r2SCAN+rVV10 gives TiN(111) with a full layer of O in place of the next N layer, with adsorbed HfI4 (non-dissociative adsorption, θ = 1.08 nm⁻²) (remark: an idealized termination; at best metastable, as a reacted form is lower in r2SCAN+rVV10; a bond of the surface opens) a minimum Hf-Ti distance between adsorbate Hf and surface Ti of 3.57 angstrom, a minimum I-Ti distance between adsorbate I and surface Ti of 2.94 angstrom, a minimum Hf-O distance between adsorbate Hf and surface O of 1.99 angstrom and a largest change in Hf–I bond distance upon adsorption of 0.303 angstrom.